Simulation summary

Calculations on a defect pair of Pt at a substitutional site and the F interstitial in Si-I (charge 0, spin 1/2, about Cs symmetry, nucleus: Si with 4 Si at 2.35 to 2.37 Å, 3.81 Å from the atom with the most spin, mean of 2 alike) with DD-PBE0 on HSE06 geometries (remark: sensitive to the k-mesh; the isotropic part lacks core polarization) yield a Fermi-contact hyperfine coupling a for silicon-29 of -25.7 MHz and a silicon-29 dipolar hyperfine coupling constant (A∥ − A_iso)/2 of -3.48 MHz.